DFT results

According to r2SCAN+rVV10, a Ru monomer at a close-packed step on Pt(100) has a d(Pt)_min at the bottom of the step of 2.56 Å, a Bader net atomic charge at the bottom of the step of 0.58 e and an absolute Hirshfeld spin magnetic moment at the base of the step of 2.70 Bohr magnetons.
According to r2SCAN, an O atom (bonded to 4 In at 2.09 to 2.29 Å) in amorphous oxide of In and Zn in the atomic ratio 1:1 (defect-free, melt-quenched sample 5) (remark: such values missed their lab check; a learned potential made the glass; the sign means little, as η is near 1) has a ¹⁷O NMR quadrupolar coupling parameter C_Q of -2.74 MHz and an asymmetry parameter of the nuclear quadrupole interaction of 0.91.
According to RPBE, Zn at the coincidence-site interface joining Mo(110) to TiN(001) (interfacial solute density of one atom per 0.84 nm², 12:10 surface cells in coincidence at 26.2°, TiN side strained by -1.9% and -4.1%) (remark: the same calculation in r2SCAN missed its lab check; an idealized interface, with no sites tried inside the TiN; the fracture surfaces are metastable) has a change in ideal work of separation per segregant atom, Rice-Wang thermodynamic model, segregant on the TiN fracture surface (negative if embrittling) of 0.74 eV.
According to transition-state theory on r2SCAN+rVV10, the etch step Cl2(g) → Cl (on a further Ge) + Cl (on a further Si), with the surface's Si-Ge parted (the first reaction of Cl2 near the Ge-Si back bond of (*Ge)(*Si)(*SiH)GeH) on dimerized Si0.5Ge0.5(100)-(2×1) with all dimer atoms singly capped by hydrogen (at a site with one Ge that starts bonded to H at 1.54, Si at 2.40, Si at 2.46 and Ge at 2.44 Å, 1.22 nm² cell) (remark: this method missed its lab check on barriers; another bond may react more easily; one random arrangement of the alloy) has a log10 of the rate of passage through the TS in s⁻¹ per free site from the gas-phase reactant at 1 Torr and 25 °C of 0.5, a log10 of the rate of passage through the TS in s⁻¹ per free site from the gas-phase reactant at 1 Torr and 250 °C of 1.3, a log10 of the rate of passage through the TS in s⁻¹ per free site from the gas-phase reactant at 1 Torr and 600 °C of 1.9, a base-10 logarithm of the first-order rate constant in s⁻¹ for reaction of the adsorbed reactant at 25 °C of 5.6, a base-10 logarithm of the first-order rate constant in s⁻¹ for reaction of the adsorbed reactant at 250 °C of 8.3 and a base-10 logarithm of the first-order rate constant in s⁻¹ for reaction of the adsorbed reactant at 600 °C of 9.8.
According to RPBE on r2SCAN geometries, vacancy-mediated migration of calcium in cubic NiAl (space group Pm-3m) (Ca substituting for Ni together with an Ni vacancy as the initial state, whose lowest-energy solute-vacancy complex places Ca on an Al site) (remark: not checked against measurements; may not be converged with the cell's size; the host rearranges differently round the pair and the lone vacancy) has a solute–vacancy binding enthalpy at 0 K (positive when the pair is bound) of 0.21 eV.
At the PBEsol on HSE06 geometries level, interstitial H (charge -1; 1.8 Å into the amorphous SiO2 from the interface; nearest its centre are H at 0.0 Å, Hf at 1.8 Å and O at 2.6 Å) in a stack of all-amorphous HfO2-on-SiO2 stack (remark: atoms' shifts narrowly missed their lab check; one small model of the interface) shows a defect-induced initial-state O 1s core-level shift for one atom 3.2 Å from the defect center of -0.18 eV, a defect-induced initial-state O 1s core-level shift for one atom 3.3 Å from the defect center of -0.23 eV, a defect-induced initial-state Si 2p core-level shift for one atom 3.4 Å from the defect center of -0.25 eV, a defect-induced initial-state Si 2p core-level shift for one atom 3.5 Å from the defect center of -0.33 eV, a defect-induced initial-state Si 2p core-level shift for one atom 3.6 Å from the defect center of -0.23 eV and a defect-induced initial-state O 1s core-level shift for one atom 3.6 Å from the defect center of -0.18 eV.
According to rev-vdW-DF2//r2SCAN+rVV10, the reaction N-Ta(NtBu)(NEt2)2* + H → N-Ta(NtBu)(NEt2)(NEtCHMe)* + H2 (hydrogen abstraction by a radical; following N-H* + Ta(NtBu)(NEt2)3 → N-Ta(NtBu)(NEt2)2* + HNEt2; the grafted Ta is bonded to one N of the surface) on θ-TaN(0001), with a full layer of NH in the places of the next N (0.89 nm² cell) (remark: not checked against measurements; its electronic state is in doubt) has an E_des (product) of 0.04 eV.
According to r2SCAN molecular dynamics, the recoil ejection of F from the surface of initially bare Al(100), then modified (added F: 3.1 per nm²) (kick along the outward normal to the F atom, which has 1 F-Al bond to the surface and is outermost, 1.27 nm² cell at 0 K, one trajectory after a recoil of 8.192 eV) has a magnetization integrated over the atomic spheres of the F at 6.17 fs of 0.00 Bohr magnetons, a magnetization integrated over the atomic spheres of the F at 13.57 fs of 0.00 Bohr magnetons, a magnetization integrated over the atomic spheres of the F at 21.19 fs of 0.00 Bohr magnetons, a magnetization integrated over the atomic spheres of the F at 32.42 fs of 0.34 Bohr magnetons, a magnetization integrated over the atomic spheres of the F at 45.57 fs of 0.41 Bohr magnetons and a magnetization integrated over the atomic spheres of the F at 57.59 fs of 0.45 Bohr magnetons.
According to HSE06 at r2SCAN's lattice, the P_Si–P_Si complex in orthorhombic Si2N2O (space group Cmc2_1) (charge -2, C1 symmetry, local vibrational mode: the highest of 2, mainly a stretch of N-P) (remark: its lab check passed, but had no case like this) has a wave number within the harmonic approximation of 1341 cm-1.
At the PBEsol level, the band of the antisymmetric B-O stretch of OH bonded to B (one mode per cell) at the reacting site before the step B-O-H* + Hf(NMe2)4 → B-O-Hf(NMe2)3* + HNMe2 (earlier: BCl3 binds at O-H and loses Cl as HCl, then H2O replaces the grafted group's Cl with OH, releasing HCl (twice)) on α-cristobalite SiO2(101) surface with 4.9 single silanol groups per nm² (simulation cell of 1.6 nm²) (remark: such values missed their lab check in r2SCAN+rVV10) shows a wave number (harmonic) of 1349 cm-1.
According to B3LYP-D4/C-PCM, the third transition state in the aqueous oxidation of the Ge-Ge bond of Ge(OH)3-GeH3 (a cluster model of germanium) by peracetic acid with HF (3 further explicit waters, etchant at 1 mol/L, its parts already together, multistep oxidation; at this point: Ge-O forms) has a Ge–Ge(leaving group) distance of 2.445 Å, an imaginary frequency (absolute value) of 52 cm-1, a forming Ge–O bond distance of 2.651 Å and an angle of the bond being formed to the leaving-group bond of 80 deg.
According to r2SCAN+rVV10//rev-vdW-DF2, the reaction H2* → 2 H* on Al/Co-terminated CoAl(110) precovered with 14.3 Al per nm² (A = 0.91 nm²) (remark: not checked against measurements; an adsorbed state may be short-lived; the slab's lower magnetic state isn't used) has an energy of reaction with all species adsorbed separately of -0.92 eV.
At the LC-ωPBE-D3(BJ)/SMD//B3LYP-D4 level, Ge–Ge scission by F⁻ in aqueous media (germanium modeled as the Ge(OH)F2–GeH3 cluster) (extra explicit waters: 3, etchant: 1 M, mechanism: associative) (remark: this method missed its lab check) shows a relative Gibbs energy of the post-reaction complex (25 °C, separated reactants as zero) of -3.0 kJ/mol.
At the HISS + one-dimensional multiphonon theory with HSE06 coupling level, a C_O center in hexagonal La2O3 (N↑ − N↓ equivalent to 0 μB at q = +4 and 1 μB at q = +3, higher-lying local minimum at q = +3) (remark: it has rearranged away from the named sites; one charge is never the lowest (negative U); from an extrapolated curve; depends on where the coupling is taken; such values missed their lab check badly, and real capture can be far faster) shows a direct multiphonon-emission cross section for conduction-band electron capture at 300 K, q = +4 of 1e-14 cm².
At the r2SCAN with HSE06 band edges level, a Cr_Zn center in zinc-blende ZnS (under the most favourable growth conditions for the dopant, Δμ_Cr = -0.06 eV and Δμ_Zn = -0.14 eV relative to the elemental phases) (remark: not checked against measurements) shows a defect formation energy ΔH_D,q (q = +2, E_F = E_V) of -0.49 eV, a defect formation energy ΔH_D,q (q = +1, E_F = E_V) of -0.23 eV, a defect formation energy ΔH_D,q (q = 0, E_F = E_V) of 0.98 eV, a defect formation energy ΔH_D,q (q = -1, E_F = E_V) of 3.53 eV and a formation energy with the Fermi level at midgap of 0.98 eV.
According to HSE06-D3(BJ) on r2SCAN+rVV10 geometries, one N2 molecule on free-standing pristine graphene (remark: r2SCAN+rVV10 missed its lab check on the few such cases measured; bonds of the sheet break open; one such state, which may not be the lowest) has a ΔE_chem vs free gas of 6.73 eV.
According to PBEsol on r2SCAN geometries, interstitially incorporated Rh in amorphous GeO2 (defect charge +2, E_F at mid-gap, mean over cells (lowest-energy site in each)) (remark: not checked against measurements; a learned potential made the glass) has an incorporation energy with respect to bulk Rh of 2.73 eV and a solution energy relative to a free Rh atom of -3.94 eV.
According to r2SCAN, a Zn atom (with a share of the trapped electrons; neighbours O at 1.98, 2.04 and 2.18 Å; nearest metal Ga at 2.61 Å; 1.67 Å from the defect) at an O vacancy (charge 0; the missing O was bonded to 1 Ga and 3 Zn; nearest metals Ga at 1.6 Å, Zn at 1.7 Å, Zn at 1.8 Å, Zn at 2.7 Å and Zn at 3.0 Å) in amorphous In-Ga-Zn oxide (In:Ga:Zn = 1:3:6) (remark: not checked against measurements; a learned potential made the glass; with the core hole its sign may differ) has a Zn 1s XPS binding energy shift (initial-state approximation) referenced to the mean of all Zn sites in the defect-free film of 0.90 eV and an initial-state Zn 1s core-level shift (CLS) from the same atom's binding energy in the pristine structure of 0.80 eV.
According to harmonic transition-state theory on rev-vdW-DF2, the reaction Ru(tmm)(CO)3* → Ru(CH2C(CH)CH2)(CO)3* + H* on Al-terminated RuAl(100) precovered with 14.9 Al per nm² (1.61 nm² cell, tmm: trimethylenemethane) (remark: this method missed its lab check on clean surfaces' barriers; the surface itself rearranges; an adsorbed state may be short-lived; the layer is metastable; a lower path, on which other bonds change too, may exist; may be too fast, as any rise to the separated fragments isn't counted) has a log10(k_1/s⁻¹), forward step, T = 200 °C of -6.1, a log10(k_1/s⁻¹), forward step, T = 300 °C of -2.1 and a log10(k_1/s⁻¹), forward step, T = 400 °C of 0.6.
At the r2SCAN on HSE06 geometries level, the N_O–Si_Y complex in cubic Y2O3 (charge -1, spin 1/2, on the Y site with 6 O at a mean 2.28 Å, about C1 symmetry, nucleus: Si with 3 O at 1.69 to 1.73 Å and 1 N at 1.74 Å, part of the defect, 3.77 Å from the atom with the most spin) (remark: this charge is never the stable one; the isotropic part lacks core polarization) shows an isotropic hyperfine interaction with the ²⁹Si nucleus of -19.1 MHz and a ²⁹Si anisotropic hyperfine parameter b (with A∥ = a + 2b) of -0.85 MHz.
At the r2SCAN with half a core hole level, a hydroxyl's O at interstitial H (charge +1) in a-InGaZnO4 at a low density of 5.53 g/cm³ (remark: such values missed their lab check; a learned potential made the glass; some sites aren't minima in HSE06; some sites include a lasting rearrangement of the glass) shows an O K-edge XAS center-of-mass shift vs. the same atom with no defect (avg. of the 5 sites with 2 O–In and 1 O–Zn bonds) of 1.41 eV, a shift of the O K-edge absorption centroid relative to the same atom without the defect, mean over the 3 sites bonded to 3 In of 1.63 eV, an O K-edge XAS center-of-mass shift vs. the same atom with no defect (avg. of the 4 sites with 1 O–In and 1 O–Ga bonds) of 1.29 eV and a mean O K-edge center-of-mass shift with respect to the defect-free structure at the same site, 3 sites bonded to 1 In, 1 Ga and 1 Zn of 1.43 eV.
At the r2SCAN level, rhombohedral InGaZnO4 (R3m) with V substituting for 11.1% of the Zn (1.4×10²¹ dopants per cm³) (Ga and Zn on separate crystal planes, periodically arranged neutral dopants, cell fixed to the undoped r2SCAN one, spin-orbit interaction omitted) (remark: the same calculation in HSE06 missed its lab check) shows an optical effective mass along the c axis (undoped host, rigid bands, same electron concentration) of 0.519 m₀ and an optical effective mass for E ⊥ c (pure host, rigid bands, equal electron count) of 0.444 m₀.
According to RPBE on rescaled r2SCAN geometries, an unsupported (112) film with a thickness of 0.68 nm, made of tetragonal NbAs (space group I4_1md) (thickness: 6 atomic layers, termination: asymmetric (Nb on top), adsorbate: F (ordered, top side only), coverage: 3.2 atoms/nm²) (remark: this method missed its lab check on elements' work functions) has a WF (avg. of top and bottom faces) of 4.31 eV.
At the r2SCAN level, a regular Si-O bond near the interface of SiO2 on the polar faces of Al0.25Ga0.75N (1.4 Å into the amorphous SiO2 from interface 2, the N face, (000-1), of Al0.25Ga0.75N against SiO2, total charge 0, reaction: Si-O + H2 → Si-H + H-O) (remark: one path at one site in one model; the bonds that change differ from those named; the reactants have a lower arrangement; not checked against measurements) shows an energy barrier from the initial state to the transition state of 2.93 eV.